compound & space group & theory & result \\
\hline
MnC4H4O4·4H2O & P-1 & HSE06 & calculated direct gap E$_{g}$^dir 5.69 eV \\
Ge3Te2Se & C2/m & HSE06 & calculated direct gap E$_{g}$^dir 0.47 eV; calculated E$_{g}$ (with SOC) 0.32 eV; calculated min. direct gap (incl. SOC) 0.32 eV \\